{"formula": "hydroxylated α-Al2O3(0001) with 15.3 bridging OH/nm²", "case": "reaction O-H* + O-Zr(NMe2)3* → (O)2Zr(NMe2)2* + HNMe2 (later ligand exchange; following O-H* + Zr(NMe2)4 → O-Zr(NMe2)3* + HNMe2; the grafted Zr is bonded to one O and two OH of the surface), 1.37 nm² supercell", "xc": "ωB97M-V//r²SCAN+rVV10", "remark": "r2SCAN+rVV10 missed its lab check on barriers; the path ends above the lowest product, and the step's own rise may be far lower", "ΔE‡_overall, largest rise from any state to a subsequent one, desorption step included [eV]": 0.87}
{"formula": "α-cristobalite SiO2 (101) slab, NH2 coverage 4.9 nm⁻²", "case": "etch step (*O)2Si(OH)2 + H2O(g) + H2O(g) → (*O)Si(OH)3 + *OH + H2O(g) (H2O breaking the Si-O back bond, with a second H2O as the proton's relay; once the site has reacted with 1 H2O), cell area 1.63 nm²", "xc": "rev-vdW-DF2//r²SCAN+rVV10", "remark": "r2SCAN+rVV10 missed its lab check on barriers; a better way to the gas may need less; a higher saddle may lie on the way; a lower path may exist; the surface is metastable, as it has a lower form", "ΔE_overall (maximum of later-state minus earlier-state energy, incl. desorption) [eV]": 1.22}